[DFT (PBEsol)] cubic GaP, neutral missing gallium atom, 32-atom host supercell, Ga-rich regime: defect formation energy = 4.40 eV
[PET-OMat-S (machine-learned potential)] rhombohedral Al4CuPt [R-3m], neutral missing aluminum atom (10-fold site), 24-atom cell, chemical potentials of the pure elements: defect formation energy = 2.15 eV
[PET-MAD-S 1.6 (machine-learned potential)] trigonal Al2GaSb3 [P3m1], neutral gallium-on-antimony antisite defect (next to 1 Al and 3 Ga), 24-atom cell, chemical potentials of the pure elements: defect formation energy = 1.46 eV
[DFT (PBEsol)] orthorhombic ZnMg5S6 [Cmmm], neutral missing magnesium atom (site 3 of 3), 24-atom cell, chemical potentials of the pure elements: defect formation energy = 5.10 eV
[SCAN] Zr2CN [P-3m1], neutral C vacancy (site 1 of 2), 36-atom cell, from the pure elements (remark: doubtful: it includes the strain energy of another functional's geometry): defect formation energy = 1.70 eV
[DFT (LDA)] ζ′-SnAu5, neutral gold-on-tin antisite defect, 24-atom host supercell, Sn-rich regime (remark: doubtful: it includes the strain energy of another functional's geometry): defect formation energy = 0.97 eV
[PET-OMat-S (machine-learned potential)] CaCd2As2 [P-3m1], neutral Cd interstitial, 30-atom cell, from the pure elements: defect formation energy = 2.13 eV
[DFT (r2SCAN)] tetragonal MoPO5 [P4/n], neutral missing molybdenum atom, 28-atom cell, chemical potentials of the pure elements: defect formation energy = 11.05 eV
[MACE-MPA-0 (machine-learned potential)] HfZrNi2Sn2 [R3m], neutral Zr-on-Ni antisite (next to 1 Hf, 4 Sn and 3 Zr), 24-atom cell, from the pure elements: defect formation energy = 5.10 eV
[DFT (PBEsol)] rhombohedral ordered In0.5Ga0.5AlO3 [R3], neutral missing oxygen atom (3-fold site), 40-atom cell, chemical potentials of the pure elements: defect formation energy = 5.66 eV
[revPBE] tetragonal MnS [I-4m2], neutral nitrogen interstitial defect, 32-atom host supercell, Mn-rich regime (remark: doubtful: it includes the strain energy of another functional's geometry): defect formation energy = 1.19 eV
[DFT (PBE)] layered hexagonal AlN [P63/mmc], neutral missing aluminum atom, 48-atom host supercell, Al-rich regime: defect formation energy = 7.90 eV